DFT results

With DFT (r2SCAN), we obtain for MgRuGa in Pmmm a lowest q = 0 optical phonon frequency ν_opt (minus sign if imaginary) of 147.8 cm-1.

Calculations on Ta2NbIr in P42/mmc, no. 131 with SevenNet-l3i5 (machine-learned potential) yield a lowest q = 0 optical phonon frequency ν_opt (minus sign if imaginary) of 16.77 cm-1.

Calculations on AgHgAlTe3 in Cm, no. 8 with hybrid DFT (HSE06) yield a lowest q = 0 optical phonon frequency ν_opt (minus sign if imaginary) of 26.72 cm-1.

With EAM (force field), we obtain for MgPd3Ni2 in P-3m1, no. 164 a lowest q = 0 optical phonon frequency ν_opt (minus sign if imaginary) of 42.38 cm-1.

With hybrid DFT (HSE06), we obtain for Ba2SrWO6 in Fm-3m, no. 225 a lowest q = 0 optical phonon frequency ν_opt (minus sign if imaginary) of -140.5 cm-1.

With PET-OMAD-S (machine-learned potential), we obtain for TiNb2CN2 in P-3m1, no. 164 a lowest q = 0 optical phonon frequency ν_opt (minus sign if imaginary) of 128.7 cm-1.

With DFT (r2SCAN), we obtain for Mg2SiO4 in I-42d (at 1.5 GPa) a lowest q = 0 optical phonon frequency ν_opt (minus sign if imaginary) of 131.1 cm-1, a ⟨ε∞⟩ of 2.673, a n∞ (orientational average) of 1.635 and a birefringence (ne − no) of -0.014. Measurements on Mg2SiO4 (forsterite, Pnma) at ambient pressure find a refractive index of 1.63 (at 589 nm, anisotropic crystal) and a size of the birefringence of 0.035 (at 589 nm, gamma minus alpha).

With hybrid DFT (HSE06), we obtain for zircon-type LuVO4 (ε_biax = +0.8% in the (001) plane) a lowest q = 0 optical phonon frequency ν_opt (minus sign if imaginary) of 104.0 cm-1.